Simulation summary

[r2SCAN meta-GGA] PtCu3 (Pm-3m), +0.75% biaxial strain in the (111) plane (remark: without LO-TO splitting): ω_max(Γ) = 231 cm-1